Calculated properties

r2SCAN molecular dynamics run on bare NiSi(010), in the setting Pnma, whose b is the shortest axis, recoil ejection of Si from the surface, kick along the outward normal to the Si atom, which has 4 Si-Ni and 1 Si-Si bonds to the surface and lies 0.01 Å below the highest atom, 1.13 nm² cell at 0 K, one trajectory after a recoil of 7.208 eV finished: force pulling the Si back (at 7.75 fs) = 1.58 eV/Å, force pulling the Si back (at 15.96 fs) = 2.32 eV/Å, force pulling the Si back (at 23.47 fs) = 2.64 eV/Å, force pulling the Si back (at 33.77 fs) = 2.42 eV/Å, force pulling the Si back (at 45.98 fs) = 1.78 eV/Å, force pulling the Si back (at 60.39 fs) = 1.26 eV/Å
rev-vdW-DF2 run on single WS₂ layer on BcB sites between two MoS₂ layers on AbA sites, site order bottom to top, uppercase = anion, coherently strained layers (remark: not checked against measurements; this method probably binds layers somewhat too strongly) finished: interlayer binding energy (per interface) = 22.41 meV/Å²
r2SCAN on r2SCAN+rVV10 geometries run on pristine (0001) facet of β-phase Si₃N₄, surface Si atom (bonded to 3 N, and to N of the adsorbate; 0.3 Å below the adsorbate-free surface's top heavy atom; one of 2 alike) beside intact adsorbed SiMe2(NMe2)2, surface coverage 0.67 nm⁻² (remark: the surface is metastable, as it has a lower form; at best metastable, as a reacted form is lower) finished: Bader charge of Si (ground state) = 3.02 e, Bader charge of Si (with the core hole, counting its charge) = 2.87 e
RPBE on rescaled r2SCAN geometries run on ZrSi₂ (zirconium silicide) (Cmcm), F at a vacancy trap on the Si sublattice, most stable Si vacancy site, F with 2 Zr and 3 Si neighbors (remark: not checked against measurements) finished: binding energy of interstitial F to the vacancy (positive if they attract, without zero-point energy) = 1.95 eV, binding energy of interstitial F to the vacancy (positive if they attract, with zero-point energy from r2SCAN) = 1.97 eV
PBEsol on r2SCAN geometries run on Ag (Fm3̄m), vacancy-assisted Sc migration, replacing silver, with a silver-site vacancy as its partner (remark: not checked against measurements) finished: migration barrier (in all three dimensions) = 0.69 eV, top of the highest hop in which the guest moves (above the lowest guest-vacancy pair) = 0.64 eV, solute-vacancy binding energy (positive if they attract) = -0.05 eV
spin-polarized r2SCAN+rVV10 on geometries relaxed without spin run on a shorted capacitor of wurtzite Al0.67Sc0.33N (0001) between Pt(111) electrodes, 8 cation planes thick, ordered alloy with zigzag chains of the rarer cation, fcc Pt strained to fit the film, abrupt single-domain model, with Ti in place of the metal of the electrode's first plane at its top interface, polarized away from the top interface (remark: the same calculation in HSE06 missed its lab check; an electrode reconstructed) finished: electron barrier (interface that the polarization points away from) = 0.54 eV, electron barrier (interface that the polarization points toward) = 2.28 eV, hole barrier (interface that the polarization points away from) = 2.87 eV, hole barrier (interface that the polarization points toward) = 1.14 eV
rev-vdW-DF2 run on bare Ni(111) substrate, ordered monolayer of C6H6O (R-OH → RO* + ½ H2, R = phenyl), grafting density 4.81 molecules/nm², 2 per simulation cell (remark: this kind of calculation missed its lab check; such changes were mostly too negative) finished: change in work function on coating = -1.43 eV
DD-r2SCAN run on rutile (TiO₂), Tc-on-Ti substitution (Tc_Ti), spin magnetic moments of 2 and 3 μB in charge states -1 and -2, respectively (remark: depends on the cell's size; from an extrapolated curve; such barriers missed their lab check, and real ones can be far lower) finished: classical capture barrier from the configuration-coordinate curves (electron capture at charge -1) = 0.04 eV, Marcus capture barrier (electron capture at charge -1) = 0.05 eV
r2SCAN+rVV10 run on bare α-Al₂O₃ surface with (0001) orientation, reaction WF5* → WF4* + F* (further dissociation; following WF6 → WF5* + F*; the grafted W is bonded to three O of the surface), surface cell area 1.37 nm² (remark: the starting surface has a lower form) finished: Bader charge of the reacting W atom at the transition state = 3.29 e, Bader charge of the reacting F atom at the transition state = -0.84 e
r2SCAN run on Zr replacing Ti at the (113) twin boundary in C54-phase TiSi₂, 0.72 nm² of boundary area per solute atom, cell axes in order of increasing length a, b, c (remark: not checked against measurements) finished: segregation energy from a substitutional site in bulk TiSi2 (negative if bound) (most stable site) = -0.44 eV
r2SCAN run on layered hexagonal AlN co-doped with 8.33 cat% Zn and 8.33 cat% Ti, held flat, epitaxially strained to the (0001) plane of the wurtzite phase at +1% biaxial strain, single Al₄₀Zn₄Ti₄N₄₈ SQS (remark: not checked against measurements) finished: energy relative to the wurtzite film = 293.2 meV per formula unit
r2SCAN-D4//ωB97X-D3(BJ) run on gas-phase dissociative ionization e⁻ + Hf(NMe2)3(O2CH) → Hf(NMe2)3⁺ + O2CH + 2 e⁻ (remark: not checked against measurements) finished: thermochemical threshold energy at 0 K = 10.85 eV
HISS run on bixbyite In₂O₃ (Ia3̄), Ga-on-In substitution neighboring an In vacancy defect (Ga_In–Vac_In), at In sites with 6 O neighbors (average 2.19 Å) and 6 O neighbors (average 2.19 Å), spin moment 0 μB in the -1 charge state and 1 μB in the -2 charge state, with the -1 charge state in a metastable structure (remark: a lower electronic state was found; one charge is never the lowest (negative U); one vibration describes it poorly; from an extrapolated curve; such values missed their lab check) finished: Huang Rhys factor (charge -2, from the geometry of charge -1) = 140
RPBE//rev-vdW-DF2 run on C₂H₂ adsorbed on the Co/Si-terminated CoSi₂(110) surface (remark: the same calculation in rev-vdW-DF2 missed its lab check on binding energies) finished: harmonic free energy of adsorption at 10 Pa (200 °C) = -0.70 eV, harmonic free energy of adsorption at 10 Pa (300 °C) = -0.43 eV, harmonic free energy of adsorption at 10 Pa (400 °C) = -0.17 eV
r2SCAN run on a-InGaZnO₄, O atom (bonded to 2 Ga and 2 Zn; 3.30 Å from the defect) at an O vacancy (charge +2; the missing O was bonded to 1 In, 1 Ga and 2 Zn; nearest metals Zn at 2.2 Å, Zn at 2.4 Å, Ga at 2.5 Å, In at 2.6 Å and Ga at 3.5 Å) (remark: not checked against measurements; a learned potential made the glass; without the cell's charged background, about 0.2 eV higher per unit of positive charge; with the core hole its sign may differ) finished: initial-state O 1s binding-energy shift (relative to its element's mean in the defect-free film) = 0.31 eV, initial-state O 1s binding-energy shift (relative to the same atom without the defect) = 0.06 eV
PBEsol run on perovskite-type CaTiO₃/CaZrO₃ superlattice with (001) interfaces, alternating 1 and 1 cation layers, zero stress, space group P21, pseudocubic axes with a ≤ b (remark: not checked against measurements; the cell is polar, so this may be a frozen ferroelectric's response) finished: ionic polarization from formal charges = 6.9 μC/cm²